* hexagonal CuAg (space group #187): r²SCAN enthalpy of formation 0.2 eV/atom